DFT results

We ran rVV10 on Zn2Al in C2/m (remark: doubtful: it includes the strain energy of another functional's geometry) and found that its E_f is 0.04 eV atom⁻¹. When ordered In0.5Ga2.5Te2 in Cm is calculated with r2SCAN, the near-Fermi-level density of states (DOS, window half-width ≈ 0.4 eV) is 0.298 states/eV per atom, the maximum zone-centre phonon frequency ω_max of the modelled cell is 152.0 cm-1 and the E_mix (ref. In3Te2 and Ga3Te2, both R-3m) is 5.480 meV per atom. We ran rVV10 on O in C2/m and found that its softest optical mode frequency at q = 0 (negative if unstable) is 32.44 cm-1. When Hf2SnS5Te in P1 is calculated with HSE06+D3(BJ), the theoretical electronic band gap is 0.99 eV. When YNi3Al2 in Cmmm is calculated with PBEsol, the bulk modulus B0 is 137 GPa. When CsAuMgTe2 in Cmme (+1.5% biaxial strain in the (010) plane) is calculated with HSE06, the theoretical electronic band gap is 2.82 eV. We ran HISS on SnSb2Te4 in R-3m (+2.4% biaxial strain in the (0001) plane) and found that its theoretical electronic band gap is 0.52 eV. We ran PBEsol on Gd3RhZn2 in P4/mmm and found that its near-Fermi-level density of states (DOS, window half-width ≈ 0.2 eV) is 0.744 states/eV per atom, its spin polarization near the Fermi level is -6.45 %, its arithmetic mean of the Voigt and Reuss shear moduli is 30.48 GPa, its Hill Young's modulus EH is 80.49 GPa, its elastic stiffness c11 is 115.1 GPa and its elastic stiffness c12 is 59.19 GPa. When Pb4CdSe2Te3 in R3m is calculated with MACE-MPA-0 (machine-learned potential), the bulk modulus B0 is 41 GPa. When BBr3 in P63/m (at 1 GPa) is calculated with PBEsol+D3, the softest optical mode frequency at q = 0 (negative if unstable) is 44.06 cm-1. When Ba6ZrSe8 in Fm-3m is calculated with PBEsol, the maximum zone-centre phonon frequency ω_max of the modelled cell is 167.5 cm-1, the polycrystalline Poisson's ratio ν (Hill average) is 0.262, the isotropic aggregate VP is 3.719 km/s, the transverse wave speed cT in a polycrystalline solid is 2.112 km/s and the Debye temperature from elastic constants is 212.9 K. When Hf3ZrMo2N6 in P-6m2 is calculated with MACE-MPA-0 (machine-learned potential) (remark: without LO-TO splitting), the ω_max(Γ) is 547 cm-1.